{"formula": "Ti4Bi2O11", "sg": "P-1", "case": "S_O defect (site 5 of 6), 1 in 22", "xc": "mBEEF", "remark": "doubtful: it includes the strain energy of another functional's geometry", "substitution energy [eV]": 4.24}
{"formula": "Cu5Ta", "sg": "P4/mmm", "xc": "EAM (force field)", "bulk modulus [GPa]": 125}
{"formula": "Cr2YbSi2", "sg": "I4/mmm", "xc": "r2SCAN", "remark": "4f moments left out", "density of states within about 0.2 eV of the Fermi level [states/eV per atom]": 0.581, "spin polarisation near the Fermi level [%]": 45.53, "largest spin moment on one atom [μB]": 0.349}
{"formula": "TiSc4N5", "sg": "I4/mmm", "case": "(110) surface plane, 4.4 Å film", "xc": "r2SCAN", "work function [eV]": 1.95}
{"formula": "Zr2SOH2Br2", "sg": "Pm", "xc": "evGW@r²SCAN", "computed band gap [eV]": 4.09}
{"formula": "Cu3SbSe4", "sg": "I-42m", "case": "Na_Sb defect, 1 in 4", "xc": "LDA", "remark": "doubtful: it includes the strain energy of another functional's geometry", "substitution energy [eV]": -0.21}
{"formula": "Co3FeGe", "sg": "Cmcm", "xc": "r2SCAN", "bulk modulus [GPa]": 190}
{"formula": "PtFe3", "case": "thin (100)-oriented layer, about 7 Å thick, with Mn for the outermost Fe", "xc": "PBEsol", "density of states within about 0.2 eV of the Fermi level [states/eV per atom]": 0.912, "spin polarisation near the Fermi level [%]": -27.69, "largest spin moment on one atom [μB]": 3.861}
{"formula": "LiScTl2F6", "sg": "Fm-3m", "xc": "HISS", "computed widest gap near the Fermi level [eV]": 5.902, "computed gap between filled and empty levels [eV]": 5.902}
{"formula": "SnO2", "sg": "Fd-3m", "case": "(001) surface plane, 4.5 Å film", "xc": "LAK", "remark": "doubtful: it includes the strain energy of another functional's geometry", "surface energy [J/m²]": 1.06}
{"formula": "γ-GaSe", "case": "Mg_Ga defect (site 1 of 2), 1 in 14", "xc": "LDA", "remark": "doubtful: it includes the strain energy of another functional's geometry", "substitution energy [eV]": 0.03}
{"formula": "BaGeAs2O8", "sg": "C2/m", "case": "Ge_i⁰ defect, 36-atom cell, from the pure elements", "xc": "r²SCAN+D3(BJ)", "remark": "doubtful: it includes the strain energy of another functional's geometry", "formation energy [eV]": 1.34}
{"formula": "Pd5Se", "sg": "C2/m", "xc": "r2SCAN", "volume [Å³ per atom]": 15.4}
{"formula": "Ca2Ni4Al3Ga", "sg": "C222", "xc": "HSE06", "remark": "doubtful: it includes the strain energy of another functional's geometry", "energy of mixing from CaNi2Ga2 and CaNi2Al2 in the I4/mmm structure [meV/atom]": -0.033}
{"formula": "Hf3Zr2S8Te2", "sg": "Cm", "case": "sheet, 2 layers", "xc": "rVV10", "density of states within about 0.2 eV of the Fermi level [states/eV per atom]": 0.144}
{"formula": "Ge9Si5", "sg": "Cm", "xc": "optB88-vdW", "computed widest gap near the Fermi level [eV]": 0.523, "computed gap between filled and empty levels [eV]": 0.523}